Simulation summary

According to r2SCAN meta-GGA, Nb5Mn4P4 in I4/m has a PDOS(EF) of niobium 4d orbitals per eV per atom of Nb of 0.62, a PDOS(EF) of manganese 3d orbitals per eV per atom of Mn of 0.75 and a PDOS(EF) of phosphorus 3p orbitals per eV per atom of P of 0.076.

At the r²SCAN+rVV10 level, C4O4N4Cl2 in P2_1/c shows an electron occupation of the 2p subshell per carbon atom of 2.1, a normalized first moment of the occupied C 2p projected density of states about the VBM of -5.95 eV, an electron occupation of the 2p subshell per oxygen atom of 4.1, a normalized first moment of the occupied O 2p projected density of states about the VBM of -4.56 eV, an electron occupation of the 2p subshell per nitrogen atom of 2.6 and a normalized first moment of the occupied N 2p projected density of states about the VBM of -6.28 eV.